First-principles data

formula; theory; remark; result
V in place of W in free-standing 2H-WSe2 (monolayer); rev-vdW-DF2; -; ground-state charge for electron chemical potential at midgap -1 e
adatom of Au on free-standing monolayer WS2 (2H) under 2% biaxial compression; rev-vdW-DF2; -; ground-state charge for electron chemical potential at midgap 0.00 e
Zr_ad on free-standing ML 2H-MoS2; dielectric-dependent range-separated hybrid r2SCAN; a further charge may be stable; "ground-state charge for electron chemical potential at midgap 1 e; most positive stable charge state 2 e; lower limit of the stable charge-state range -1 e"
Ti on Mo's site beside a vacancy of Se in free-standing monolayer 2H-MoSe2; r2SCAN+rVV10; -; ground-state charge for electron chemical potential at midgap -1 e
h-BN (monolayer, free-standing), defect: Sn_N; rev-vdW-DF2; -; ground-state charge for electron chemical potential at midgap 0.00 e